First-principles data

DFT-HSE06 gives (Si_WV_Se) pair in suspended monolayer 2H-WSe2 (remark: such values missed their lab check) a transition level above valence band (-1/-2) of 2.50 eV, a transition level below conduction band (-1/-2) of -0.42 eV and a transition level relative to the vacuum level (-1/-2) of -2.97 eV.
r2SCAN+rVV10 predicts that a short-circuited NiAl(110)/wurtzite ZnO(0001)/NiAl(110) capacitor (8 cation planes thick, CsCl-type NiAl strained to fit the film, abrupt single-domain model, at the interface that the polarization points toward) (remark: not checked against measurements) has a distance from the film's outermost cations to the electrode's first plane of 2.34 Å, a buckling of the electrode's first plane of 0.23 Å, a Bader charge of the nearer half of the electrode of -0.66 e/nm², a mean Bader charge of the film's outermost O of -1.25 e and a greatest height of the film's O beyond its outermost cations of -0.69 Å.
DFT-r2SCAN gives BP (F-43m) with S on 3.12% of the P sites (1.3×10²¹ cm⁻³) (periodic array of neutral dopants, at the undoped r2SCAN lattice, no spin-orbit coupling) (remark: not checked against measurements) a calculated band gap of the undoped host of 1.411 eV.
DFT (LDA) predicts that gadolinium-doped HfO2, antipolar orthorhombic phase (Pbca), 6.25% of cation sites doped, 1.56% of oxygen sites vacant as compensation (clamped to the polar phase's (111) plane at -3% biaxial strain, in its own lowest orientation, one quasi-random Hf30Gd2O63 cell) (remark: not checked against measurements) has a shortest edge of the pseudocubic cell of 4.937 Å, a middle edge of the pseudocubic cell of 4.979 Å and a longest edge of the pseudocubic cell of 5.122 Å.